Calculated properties

With r2SCAN, we obtain for a neutral Pt vacancy defect (v_Pt) (site 2 of 4) in CaLa3Pt8 [R3m] (48-atom host supercell) a N(E) within ~0.4 eV of E_F of 0.506 states/eV per atom.